First-principles data

When NiSi4 (#156) is calculated with PBEsol, harmonic, the lowest non-acoustic phonon frequency at Γ using the PBEsol functional (negative values denote imaginary modes) is 51 cm-1, the highest zone-centre vibrational frequency in PBEsol neglecting LO–TO splitting is 496 cm-1, the min ωph(q) over cell-doubling q (PBEsol, < 0 if imaginary) is 29 cm-1, the largest imaginary phonon frequency from PBEsol (shown as negative, 0 if none) is 0 cm-1, the upper edge of the PBEsol phonon spectrum is 496 cm-1 and the average phonon frequency (PBEsol) is 279 cm-1.

When LiTlO2 (#141) (element: Li) is calculated with PBEsol, harmonic, the lowest non-acoustic phonon frequency at Γ using the PBEsol functional (negative values denote imaginary modes) is 37 cm-1, the highest zone-centre vibrational frequency in PBEsol neglecting LO–TO splitting is 443 cm-1, the min ωph(q) over cell-doubling q (PBEsol, < 0 if imaginary) is -17 cm-1 and the upper edge of the PBEsol phonon spectrum is 524 cm-1.

We ran PBEsol, harmonic on β-MoGe2 (element: Ge) and found that its lowest non-acoustic phonon frequency at Γ using the PBEsol functional (negative values denote imaginary modes) is 191 cm-1, its highest zone-centre vibrational frequency in PBEsol neglecting LO–TO splitting is 265 cm-1, its min ωph(q) over cell-doubling q (PBEsol, < 0 if imaginary) is 132 cm-1, its largest imaginary phonon frequency from PBEsol (shown as negative, 0 if none) is 0 cm-1, its upper edge of the PBEsol phonon spectrum is 277 cm-1 and its average phonon frequency (PBEsol) is 188 cm-1.

We ran PBEsol, harmonic on CaGa2Ge2 (P-3m1) (at: A) and found that its lowest non-acoustic phonon frequency at Γ using the PBEsol functional (negative values denote imaginary modes) is 44 cm-1, its highest zone-centre vibrational frequency in PBEsol neglecting LO–TO splitting is 225 cm-1, its min ωph(q) over cell-doubling q (PBEsol, < 0 if imaginary) is -12 cm-1, its largest imaginary phonon frequency from PBEsol (shown as negative, 0 if none) is -12 cm-1, its upper edge of the PBEsol phonon spectrum is 231 cm-1 and its PBEsol frequency of the softest phonon mode at A (negative when imaginary) is -12 cm-1.

We ran PBEsol, harmonic on Na2GeWN4 (#31) and found that its lowest non-acoustic phonon frequency at Γ using the PBEsol functional (negative values denote imaginary modes) is 98 cm-1, its highest zone-centre vibrational frequency in PBEsol neglecting LO–TO splitting is 1002 cm-1, its min ωph(q) over cell-doubling q (PBEsol, < 0 if imaginary) is -8 cm-1 and its upper edge of the PBEsol phonon spectrum is 1020 cm-1.

We ran PBEsol, harmonic on BaNdBi6 (#225) (element: Nd) and found that its lowest non-acoustic phonon frequency at Γ using the PBEsol functional (negative values denote imaginary modes) is 34 cm-1, its highest zone-centre vibrational frequency in PBEsol neglecting LO–TO splitting is 122 cm-1, its min ωph(q) over cell-doubling q (PBEsol, < 0 if imaginary) is 21 cm-1, its largest imaginary phonon frequency from PBEsol (shown as negative, 0 if none) is 0 cm-1, its upper edge of the PBEsol phonon spectrum is 122 cm-1 and its average phonon frequency (PBEsol) is 63 cm-1.

When CsCl-type ZrPd is calculated with PBEsol, harmonic, the lowest non-acoustic phonon frequency at Γ using the PBEsol functional (negative values denote imaginary modes) is 145 cm-1, the highest zone-centre vibrational frequency in PBEsol neglecting LO–TO splitting is 145 cm-1, the min ωph(q) over cell-doubling q (PBEsol, < 0 if imaginary) is -59 cm-1, the largest imaginary phonon frequency (PBEsol, given as negative, 0 if none) is -60 cm-1 and the upper edge of the PBEsol phonon spectrum is 202 cm-1.

When KNaSO4 (#156) is calculated with PBEsol, harmonic, the lowest non-acoustic phonon frequency at Γ using the PBEsol functional (negative values denote imaginary modes) is -111 cm-1, the highest zone-centre vibrational frequency in PBEsol neglecting LO–TO splitting is 1186 cm-1, the min ωph(q) over cell-doubling q (PBEsol, < 0 if imaginary) is -111 cm-1, the largest imaginary phonon frequency from PBEsol (shown as negative, 0 if none) is -111 cm-1 and the upper edge of the PBEsol phonon spectrum is 1225 cm-1.

We ran PBEsol, harmonic on La2O2(C4O4) (#12) and found that its lowest non-acoustic phonon frequency at Γ using the PBEsol functional (negative values denote imaginary modes) is 59 cm-1, its highest zone-centre vibrational frequency in PBEsol neglecting LO–TO splitting is 1811 cm-1, its min ωph(q) over cell-doubling q (PBEsol, < 0 if imaginary) is 25 cm-1, its largest imaginary phonon frequency from PBEsol (shown as negative, 0 if none) is 0 cm-1, its upper edge of the PBEsol phonon spectrum is 1816 cm-1 and its average phonon frequency (PBEsol) is 535 cm-1.

When Sc2AuSi2 (I4/mmm) (element: Au) is calculated with PBEsol, harmonic, the lowest non-acoustic phonon frequency at Γ using the PBEsol functional (negative values denote imaginary modes) is 92 cm-1, the highest zone-centre vibrational frequency in PBEsol neglecting LO–TO splitting is 383 cm-1, the min ωph(q) over cell-doubling q (PBEsol, < 0 if imaginary) is 38 cm-1, the largest imaginary phonon frequency from PBEsol (shown as negative, 0 if none) is 0 cm-1, the upper edge of the PBEsol phonon spectrum is 411 cm-1 and the average phonon frequency (PBEsol) is 190 cm-1.

We ran PBEsol, harmonic on CaBC5 (#38) and found that its lowest non-acoustic phonon frequency at Γ using the PBEsol functional (negative values denote imaginary modes) is 144 cm-1, its highest zone-centre vibrational frequency in PBEsol neglecting LO–TO splitting is 1397 cm-1, its min ωph(q) over cell-doubling q (PBEsol, < 0 if imaginary) is -4 cm-1 and its upper edge of the PBEsol phonon spectrum is 1397 cm-1.

We ran PBEsol, harmonic on HoN (Fm-3m) and found that its lowest non-acoustic phonon frequency at Γ using the PBEsol functional (negative values denote imaginary modes) is 164 cm-1, its highest zone-centre vibrational frequency in PBEsol neglecting LO–TO splitting is 164 cm-1, its min ωph(q) over cell-doubling q (PBEsol, < 0 if imaginary) is 105 cm-1, its largest imaginary phonon frequency from PBEsol (shown as negative, 0 if none) is 0 cm-1, its upper edge of the PBEsol phonon spectrum is 587 cm-1 and its average phonon frequency (PBEsol) is 274 cm-1.

We ran PBEsol, harmonic on Cs2RbBiCl6 (#148) and found that its lowest non-acoustic phonon frequency at Γ using the PBEsol functional (negative values denote imaginary modes) is 37 cm-1, its highest zone-centre vibrational frequency in PBEsol neglecting LO–TO splitting is 253 cm-1, its min ωph(q) over cell-doubling q (PBEsol, < 0 if imaginary) is -12 cm-1, its largest imaginary phonon frequency from PBEsol (shown as negative, 0 if none) is -12 cm-1 and its upper edge of the PBEsol phonon spectrum is 255 cm-1.

We ran PBEsol, harmonic on TaO2I (Cmcm) and found that its lowest non-acoustic phonon frequency at Γ using the PBEsol functional (negative values denote imaginary modes) is 41 cm-1, its highest zone-centre vibrational frequency in PBEsol neglecting LO–TO splitting is 782 cm-1, its min ωph(q) over cell-doubling q (PBEsol, < 0 if imaginary) is 10 cm-1, its largest imaginary phonon frequency from PBEsol (shown as negative, 0 if none) is 0 cm-1, its upper edge of the PBEsol phonon spectrum is 919 cm-1 and its average phonon frequency (PBEsol) is 287 cm-1.

When LiCo2Ge (#225) is calculated with PBEsol, harmonic, the lowest non-acoustic phonon frequency at Γ using the PBEsol functional (negative values denote imaginary modes) is 233 cm-1, the highest zone-centre vibrational frequency in PBEsol neglecting LO–TO splitting is 511 cm-1, the min ωph(q) over cell-doubling q (PBEsol, < 0 if imaginary) is 116 cm-1, the largest imaginary phonon frequency from PBEsol (shown as negative, 0 if none) is 0 cm-1, the upper edge of the PBEsol phonon spectrum is 512 cm-1 and the average phonon frequency (PBEsol) is 279 cm-1.

We ran PBEsol, harmonic on NaSmMnO4 (#107) and found that its lowest non-acoustic phonon frequency at Γ using the PBEsol functional (negative values denote imaginary modes) is 118 cm-1, its highest zone-centre vibrational frequency in PBEsol neglecting LO–TO splitting is 662 cm-1, its min ωph(q) over cell-doubling q (PBEsol, < 0 if imaginary) is -33 cm-1, its largest imaginary phonon frequency from PBEsol (shown as negative, 0 if none) is -33 cm-1 and its upper edge of the PBEsol phonon spectrum is 820 cm-1.

When TaH2 (#186) is calculated with PBEsol, harmonic, the lowest non-acoustic phonon frequency at Γ using the PBEsol functional (negative values denote imaginary modes) is 121 cm-1, the highest zone-centre vibrational frequency in PBEsol neglecting LO–TO splitting is 1532 cm-1, the min ωph(q) over cell-doubling q (PBEsol, < 0 if imaginary) is 81 cm-1, the largest imaginary phonon frequency from PBEsol (shown as negative, 0 if none) is 0 cm-1, the upper edge of the PBEsol phonon spectrum is 1560 cm-1 and the average phonon frequency (PBEsol) is 871 cm-1.

We ran PBEsol, harmonic on BaHg2Tl2 (#139) (element: Ba) and found that its lowest non-acoustic phonon frequency at Γ using the PBEsol functional (negative values denote imaginary modes) is 24 cm-1, its highest zone-centre vibrational frequency in PBEsol neglecting LO–TO splitting is 115 cm-1, its min ωph(q) over cell-doubling q (PBEsol, < 0 if imaginary) is 16 cm-1, its largest imaginary phonon frequency from PBEsol (shown as negative, 0 if none) is 0 cm-1, its upper edge of the PBEsol phonon spectrum is 124 cm-1 and its average phonon frequency (PBEsol) is 60 cm-1.

We ran PBEsol, harmonic on TaNbSn (#63) (element: Sn) and found that its lowest non-acoustic phonon frequency at Γ using the PBEsol functional (negative values denote imaginary modes) is 90 cm-1, its highest zone-centre vibrational frequency in PBEsol neglecting LO–TO splitting is 225 cm-1, its min ωph(q) over cell-doubling q (PBEsol, < 0 if imaginary) is 49 cm-1, its largest imaginary phonon frequency from PBEsol (shown as negative, 0 if none) is 0 cm-1, its upper edge of the PBEsol phonon spectrum is 225 cm-1 and its average phonon frequency (PBEsol) is 149 cm-1.

We ran PBEsol, harmonic on TlAgBe2Te4 (I-4) and found that its lowest non-acoustic phonon frequency at Γ using the PBEsol functional (negative values denote imaginary modes) is 41 cm-1, its highest zone-centre vibrational frequency in PBEsol neglecting LO–TO splitting is 468 cm-1, its min ωph(q) over cell-doubling q (PBEsol, < 0 if imaginary) is 34 cm-1, its largest imaginary phonon frequency from PBEsol (shown as negative, 0 if none) is 0 cm-1, its highest PBEsol phonon frequency is 471 cm-1 and its average phonon frequency (PBEsol) is 180 cm-1.

When Mg4In4Sn (#139) is calculated with PBEsol, harmonic, the lowest non-acoustic phonon frequency at Γ using the PBEsol functional (negative values denote imaginary modes) is 14 cm-1, the highest zone-centre vibrational frequency in PBEsol neglecting LO–TO splitting is 197 cm-1, the min ωph(q) over cell-doubling q (PBEsol, < 0 if imaginary) is -2 cm-1 and the upper edge of the PBEsol phonon spectrum is 218 cm-1.

We ran PBEsol, harmonic on PdH (#156) and found that its lowest non-acoustic phonon frequency at Γ using the PBEsol functional (negative values denote imaginary modes) is 53 cm-1, its highest zone-centre vibrational frequency in PBEsol neglecting LO–TO splitting is 1207 cm-1, its min ωph(q) over cell-doubling q (PBEsol, < 0 if imaginary) is 32 cm-1, its largest imaginary phonon frequency from PBEsol (shown as negative, 0 if none) is 0 cm-1, its upper edge of the PBEsol phonon spectrum is 1207 cm-1 and its average phonon frequency (PBEsol) is 445 cm-1.

We ran PBEsol, harmonic on NaLuO2 (R-3m) (element: Na) and found that its lowest non-acoustic phonon frequency at Γ using the PBEsol functional (negative values denote imaginary modes) is 132 cm-1, its highest zone-centre vibrational frequency in PBEsol neglecting LO–TO splitting is 496 cm-1, its min ωph(q) over cell-doubling q (PBEsol, < 0 if imaginary) is 46 cm-1, its largest imaginary phonon frequency from PBEsol (shown as negative, 0 if none) is 0 cm-1, its upper edge of the PBEsol phonon spectrum is 540 cm-1 and its average phonon frequency (PBEsol) is 276 cm-1.

When Mg2PdPt (I4/mmm) is calculated with PBEsol, harmonic, the lowest non-acoustic phonon frequency at Γ using the PBEsol functional (negative values denote imaginary modes) is 113 cm-1, the highest zone-centre vibrational frequency in PBEsol neglecting LO–TO splitting is 329 cm-1, the min ωph(q) over cell-doubling q (PBEsol, < 0 if imaginary) is 55 cm-1, the largest imaginary phonon frequency from PBEsol (shown as negative, 0 if none) is 0 cm-1, the upper edge of the PBEsol phonon spectrum is 354 cm-1 and the average phonon frequency (PBEsol) is 188 cm-1.

We ran PBEsol, harmonic on CsAc2CuSe3S (Cmcm) (element: Cu) and found that its lowest non-acoustic phonon frequency at Γ using the PBEsol functional (negative values denote imaginary modes) is 32 cm-1, its highest zone-centre vibrational frequency in PBEsol neglecting LO–TO splitting is 310 cm-1, its min ωph(q) over cell-doubling q (PBEsol, < 0 if imaginary) is 19 cm-1, its largest imaginary phonon frequency from PBEsol (shown as negative, 0 if none) is 0 cm-1, its upper edge of the PBEsol phonon spectrum is 314 cm-1 and its average phonon frequency (PBEsol) is 113 cm-1.

We ran PBEsol, harmonic on Ba2PdZrO6 (#225) and found that its lowest non-acoustic phonon frequency at Γ using the PBEsol functional (negative values denote imaginary modes) is 116 cm-1, its highest zone-centre vibrational frequency in PBEsol neglecting LO–TO splitting is 752 cm-1, its min ωph(q) over cell-doubling q (PBEsol, < 0 if imaginary) is 88 cm-1, its largest imaginary phonon frequency from PBEsol (shown as negative, 0 if none) is 0 cm-1, its upper edge of the PBEsol phonon spectrum is 760 cm-1 and its average phonon frequency (PBEsol) is 306 cm-1.

When LiNi2O4 (#10) is calculated with PBEsol, harmonic, the lowest non-acoustic phonon frequency at Γ using the PBEsol functional (negative values denote imaginary modes) is 182 cm-1, the highest zone-centre vibrational frequency in PBEsol neglecting LO–TO splitting is 634 cm-1, the min ωph(q) over cell-doubling q (PBEsol, < 0 if imaginary) is -43 cm-1, the largest imaginary phonon frequency from PBEsol (shown as negative, 0 if none) is -43 cm-1 and the upper edge of the PBEsol phonon spectrum is 649 cm-1.

When Cs2KNaTe2 (#63) (element: Cs) is calculated with PBEsol, harmonic, the lowest non-acoustic phonon frequency at Γ using the PBEsol functional (negative values denote imaginary modes) is 30 cm-1, the highest zone-centre vibrational frequency in PBEsol neglecting LO–TO splitting is 183 cm-1, the min ωph(q) over cell-doubling q (PBEsol, < 0 if imaginary) is 19 cm-1, the largest imaginary phonon frequency from PBEsol (shown as negative, 0 if none) is 0 cm-1, the upper edge of the PBEsol phonon spectrum is 192 cm-1 and the average phonon frequency (PBEsol) is 77 cm-1.

When TiNbSn (Pnma) (element: Sn) is calculated with PBEsol, harmonic, the lowest non-acoustic phonon frequency at Γ using the PBEsol functional (negative values denote imaginary modes) is 86 cm-1, the highest zone-centre vibrational frequency in PBEsol neglecting LO–TO splitting is 257 cm-1, the min ωph(q) over cell-doubling q (PBEsol, < 0 if imaginary) is 53 cm-1, the largest imaginary phonon frequency from PBEsol (shown as negative, 0 if none) is 0 cm-1, the upper edge of the PBEsol phonon spectrum is 273 cm-1 and the average phonon frequency (PBEsol) is 180 cm-1.

When MgGa (#221) is calculated with PBEsol, harmonic, the lowest non-acoustic phonon frequency at Γ using the PBEsol functional (negative values denote imaginary modes) is 202 cm-1, the highest zone-centre vibrational frequency in PBEsol neglecting LO–TO splitting is 202 cm-1, the min ωph(q) over cell-doubling q (PBEsol, < 0 if imaginary) is 16 cm-1, the largest imaginary phonon frequency (PBEsol, given as negative, 0 if none) is 0 cm-1, the upper edge of the PBEsol phonon spectrum is 244 cm-1 and the average phonon frequency (PBEsol) is 142 cm-1.

When Rb2PbF6 (#186) is calculated with PBEsol, harmonic, the lowest non-acoustic phonon frequency at Γ using the PBEsol functional (negative values denote imaginary modes) is -44 cm-1, the highest zone-centre vibrational frequency in PBEsol neglecting LO–TO splitting is 492 cm-1, the min ωph(q) over cell-doubling q (PBEsol, < 0 if imaginary) is -28 cm-1, the largest imaginary phonon frequency from PBEsol (shown as negative, 0 if none) is -44 cm-1 and the upper edge of the PBEsol phonon spectrum is 498 cm-1.

When Au2Be (#139) (element: Au) is calculated with PBEsol, harmonic, the lowest non-acoustic phonon frequency at Γ using the PBEsol functional (negative values denote imaginary modes) is 58 cm-1, the highest zone-centre vibrational frequency in PBEsol neglecting LO–TO splitting is 359 cm-1, the min ωph(q) over cell-doubling q (PBEsol, < 0 if imaginary) is 44 cm-1, the largest imaginary phonon frequency from PBEsol (shown as negative, 0 if none) is 0 cm-1, the upper edge of the PBEsol phonon spectrum is 373 cm-1 and the average phonon frequency (PBEsol) is 169 cm-1.